With r²SCAN, we obtain for ZrN (space group P63/mmc) an E_f of -1.95 eV per atom. In the lab, ZrN (Fm-3m) shows a formation enthalpy of -365.3 kJ/mol, or -1.8928 eV/atom (298.15 K).